First-principles data

[r²SCAN ΔSCF on r²SCAN+rVV10 geometries] AlN(0001), with NH2 on three in four of the top Al atoms and NH3 on the rest, surface N atom (bonded to 2 H, N and Al; donating an H bond to N; 0.2 Å below the adsorbate-free surface's top heavy atom; one of 2 alike) beside reacted ClF3 (split into ClF2 (with no bond to the surface) and F (on H)), coverage 1.00 per nm² (remark: its lab check passed, but had no case like this; the slab has an unscreened polarization field; the slab's own field lowers the top's lines by roughly 0.55 eV against the substrate's; other products may be lower): E_B(N 1s) (adsorbate-free surface E_vac = 0, calibrated to one experimental line) = 403.54 eV, XPS chemical shift of N 1s from the substrate component = 2.84 eV, initial-state N 1s chemical shift referenced to the substrate signal = 1.96 eV
[r²SCAN with semicore states] amorphous ternary oxide containing gallium and zinc in a mole ratio of 2 to 1, Zn atom (bonded to 4 O at 1.90 to 2.25 Å), defect-free, quenched sample 6 (remark: such values missed their lab check; a learned potential made the glass): ⁶⁷Zn C_Q = 48.9 MHz
[HSE06 on r²SCAN geometries] a-In–Ga–Zn–O with cation ratio In:Ga:Zn = 1:2:1, Zn atom (bonded to 4 O; 2.83 Å from the defect) at interstitial H (charge -1; as a hydroxyl; nearest metals Zn at 2.3 Å, Zn at 2.4 Å, Ga at 2.6 Å, Zn at 2.8 Å and Ga at 3.1 Å) (remark: such values missed their lab check; a learned potential made the glass; metals trap two of the electrons, and in HSE06 such forms are almost never as stable as charge +1): ⁶⁷Zn C_Q = 20.7 MHz
[rev-vdW-DF2] β-Si3N4(0001) covered with NH2 (6.0 nm⁻²) and NH (6.0 nm⁻²), band of the bend of NH bonded to Hf and N (mixed with the twist of NH2 bonded to Hf and N; one mode per cell) at the reacting site after the step N-HfCl3* + N2H4 → N-HfCl2(NHNH2)* + HCl (earlier: HfCl4 binds at N-H and loses Cl as HCl), 1.5 nm² cell (remark: not checked against measurements; the product may have lower forms): IR intensity per cell with the field normal to the surface = 1.8 km/mol